Computed values

We ran rev-vdW-DF2 on atomic H adsorbed on Si-terminated CoSi2(111) precovered with 0.7 iPr-dad per nm² (1.49 nm² cell, iPr-dad: 1,4-diisopropyl-1,4-diazabutadiene) (remark: this method missed its lab check on clean surfaces) and found that its formation energy E_f with respect to gaseous H2 is -0.34 eV. When adsorbed N2H4 → adsorbed NH2NH + adsorbed H on Ru(0001) bearing 1.9 adsorbed chd per nm² (1.59 nm² cell, chd: 1,3-cyclohexadiene) is calculated with RPBE//rev-vdW-DF2 (remark: not checked against measurements), the ΔE_rxn (species adsorbed separately) is -0.78 eV. We ran HSE06 hybrid DFT on P_In point defect close to the Al2O3/InP(001) interface, In-terminated on the InP side (8.6 Å into the InP from interface 2, the lower cation-terminated (001) face of InP against Al2O3, at a site bonded to 4 P) (remark: one site in one model; this method missed its lab check; includes rebonding) and found that its Franck–Condon (vertical) charge transition level, +1 → 0, above the InP valence band edge is 1.30 eV, its reorganisation energy released in charge state 0 after vertical charge transition from +1 is 0.25 eV and its mass-weighted displacement ΔQ between charge states +1 and 0 is 9.8 amu^½ Å. When *CH3NC(CH2)N → *CH2CN + *CH3N on the Al-terminated (100) facet of NiAl is calculated with harmonic transition-state theory on optB88-vdW//rev-vdW-DF2 (remark: the same calculation in rev-vdW-DF2 missed its lab check on barriers), the log10(k1/s⁻¹), forward step, T = 200 °C is 1.9, the log10(k1/s⁻¹), forward step, T = 300 °C is 3.9, the log10(k1/s⁻¹), forward step, T = 400 °C is 5.4 and the log10 kb (s⁻¹ per site, unit coverages) at 300 °C is 4.0. We ran PBE0-D3(BJ)//ωB97X-D3(BJ) on the gas-phase ligand exchange Co(tmeda)Cl2 + Al(CH3)3 → Co(tmeda)(CH3)Cl + Al(CH3)2Cl (tmeda: tetramethylethylenediamine) (remark: not checked against measurements) and found that its enthalpy of reaction at 298 K is 31.0 kJ/mol. When the reaction cyclo[CH2CHCHCHCHCH]* → C6H6* + H* on Al/Ru-terminated RuAl(110) is calculated with r2SCAN+rVV10//rev-vdW-DF2 (remark: the same calculation in rev-vdW-DF2 missed its lab check; the slab's lower magnetic state isn't used), the activation energy (Ea) relative to the adsorbed reactant state is 0.65 eV. We ran PBEsol ΔSCF on r2SCAN+rVV10 geometries on a surface Al atom (bonded to 3 N, and to N of the adsorbate; level with the adsorbate-free surface's top heavy atom) beside intact adsorbed Hf(NMe2)4 on clean (10-10) surface of AlN (adsorbate coverage of 0.59 per nm²) (remark: its lab check passed, but had no case like this; partly dissociated, with a bond stretched by over 18%) and found that its EB(Al 2p3/2) − EB(substrate Al 2p3/2) is 0.52 eV. When Mg at the In position next to the In vacancy (MgIn–VIn) in bixbyite In2O3 (space group Ia-3, cubic) (charge-state-specific ground-state geometry) is calculated with HSE06 hybrid DFT (remark: the pair may not be bound; the supercell may bias an open shell's anisotropy; not checked against measurements), the hydrostatic strain-induced shift in formation energy for charge state q = -3 at ΔV/V = -1.5%, with EF at the valence band maximum is 78 meV, the hydrostatic strain-induced shift in formation energy for charge state q = -3 at ΔV/V = +1.5%, with EF at the valence band maximum is -102 meV, the change in defect formation energy at -2% biaxial strain in the (001) plane, most favorable orientation, charge state -3, Fermi level at the VBM is -108 meV, the formation energy at -1% strain under [110] uniaxial stress relative to the unstrained crystal, charge state -3, energetically most favourable orientation, Fermi level at the valence band maximum is -30 meV and the formation energy at +1% strain under [110] uniaxial stress relative to the unstrained crystal, charge state -3, energetically most favourable orientation, Fermi level at the valence band maximum is -63 meV. When the Se vacancy next to an interstitial H atom (V_Se–H_i) in zinc-blende ZnSe (space group F-43m, cubic) (charge -1, C2v symmetry, atom: the defect's H, with 2 Zn as neighbours) is calculated with r2SCAN meta-GGA (remark: the cell may be too small), the single-atom spring constant k_max along the stiffest direction with all other atoms clamped is 7.21 eV/Å², the second-largest eigenvalue of the single-atom Hessian (all other atoms frozen) is 1.66 eV/Å², the on-site IFC (softest axis, other atoms fixed) is 1.24 eV/Å² and the decrease in harmonic zero-point energy on replacing hydrogen with deuterium is 48 meV. We ran rev-vdW-DF2 with HSE06 band edges on La at the Cd position (LaCd) in zinc-blende CdTe (space group F-43m, cubic) (Δμi = 0 for all elements, relative to the elemental phases) (remark: not checked against measurements) and found that its formation energy (EF = Eg/2) is -1.55 eV and its equilibrium charge state for a mid-gap Fermi level is 1 e. We ran rev-vdW-DF2 on the band of the symmetric Hf-F stretch of F bonded to two Hf (one mode per cell) on amorphous HfO2 with 6.7 F per nm² (1.2 nm² cell) (remark: one small patch, and a learned potential made the glass) and found that its average bond length for the stretching mode is 2.125 Å. When an O atom (bonded to 2 In, 1 Ga and 1 Zn; to 2 In and 1 Ga without the defect; 2.48 Å from the defect) at an O vacancy holding two H (charge 0; as two H on metals; the missing O was bonded to 1 In, 1 Ga and 1 Zn; nearest metals Ga at 1.7 Å, Zn at 2.1 Å, In at 2.2 Å, Zn at 3.4 Å and Ga at 3.5 Å) in amorphous In-Ga-Zn-O (In:Ga:Zn = 2:1:2) is calculated with r2SCAN meta-GGA (remark: such values missed their lab check; a learned potential made the glass), the oxygen-17 quadrupolar coupling C_Q is 2.96 MHz and the electric-field-gradient (EFG) asymmetry η is 0.28.